alpha-trisilicon tetranitride, point defect Re$_{Si}$, on the 6c site with 4 N neighbours at a mean 1.74 Å by DD-RSH-CAM (remark: spin-orbit coupling matters here, and is left out; less sure for a partly filled d or f shell; an unsure finite-size correction; the carriers may be the host's own; a charge may not be stable) -> (−4/−5) transition level above the valence band 6.94 eV, (−4/−5) transition level below the conduction band 0.32 eV
bixbyite In2O3 [Ia-3], Ru on In's site, on the 8a site with 6 O neighbours at a mean 2.18 Å by r2SCAN with HSE06 band edges (remark: less sure for a partly filled d or f shell; the host's gap may be too narrow) -> (+2/+1) double donor level above the valence band 1.68 eV, (+2/+1) double donor level below the conduction band 0.92 eV
α-quartz SiO2 [P3221], interstitial H, in its lowest form at each charge by DD-r2SCAN (remark: not checked against measurements) -> (+1/−1) transition level above the valence band 6.89 eV, linear pressure coefficient of ε(+1/-1) − E$_{VBM}$ 61 meV/GPa, linear pressure coefficient of E$_{CBM}$ − ε(+1/-1) 68 meV/GPa
hafnium zirconate (HfZrO$_4$) [Cmmm, No. 65], point defect Cr$_{Hf}$ by HSE06 (remark: less sure for a partly filled d or f shell; the host's gap may be too narrow; this method missed its lab check) -> (+2/+1) double donor level above the valence band 0.45 eV, (+2/+1) double donor level below the conduction band 4.86 eV, (+1/0) donor level above the valence band 0.72 eV, (+1/0) donor level below the conduction band 4.60 eV, (0/−1) acceptor level above the valence band 1.23 eV, (0/−1) acceptor level below the conduction band 4.09 eV
monoclinic HfO2 [P21/c], Pb on Hf's site by DD-RSH-CAM (remark: spin-orbit coupling matters here, and is left out) -> (0/−2) transition level above the valence band 3.94 eV, (0/−2) transition level below the conduction band 2.85 eV
3C-carborundum [F$\bar{4}$3m, No. 216], point defect Ti$_{C}$ by DD-RSH-CAM (remark: less sure for a partly filled d or f shell; a lower state may be missing; this method missed its lab check) -> (+2/+1) double donor level above the valence band 1.82 eV, (+2/+1) double donor level below the conduction band 0.62 eV, (+1/0) donor level above the valence band 2.24 eV, (+1/0) donor level below the conduction band 0.21 eV; vs measured: SiC (4H, P63mc): defect level below the conduction band = 0.16 eV (for Ti, donor), defect level below the conduction band = 0.17 eV (for Ti, donor)
zinc-blende GeSi [F-43m], Li on Ge's site by HSE06 (remark: not converged with the cell's size; may be too deep; a charge may not be stable) -> (0/−1) acceptor level above the valence band 0.20 eV, (0/−1) acceptor level below the conduction band 0.89 eV
elemental silicon (Si), point defect Ga$_{Si}$ by r2SCAN with HSE06 band edges (remark: may be too deep; only probably shallow; this method missed its lab check) -> (0/−1) acceptor level above the valence band 0.14 eV, (0/−1) acceptor level below the conduction band 1.00 eV; vs measured: Si (diamond, Fd-3m): defect level above the valence band = 72 meV (for Ga, acceptor, substitutional), defect level above the valence band = 0.074 eV (for Ga, acceptor)